Ba-Au-In-Bi compound BaAu2InBi (#119), (100) surface, slab thickness = 4.7 Å by DFT-r2SCAN (remark: doubtful) → average DOS within approximately ±0.2 eV of the Fermi level 0.646 states/eV per atom